Calculated properties

| Compound | Symmetry | Case | Functional | Energy quantum of the softest of the three localised oxygen vibrations with the host held fixed [meV] | O LVM energy (middle of 3 modes, fixed host) [meV] | Vibrational quantum hν of O in a rigid host (stiffest of three modes) [meV] |
|---|---|---|---|---|---|---|
| molybdenum carbide Mo$_2$C | Pbcn | point defect O$_{i}$, another low site, O next to 6 Mo and 2 C, 2.04 Å from the nearest ideal Mo site | r2SCAN | 41 | 49 | 61 |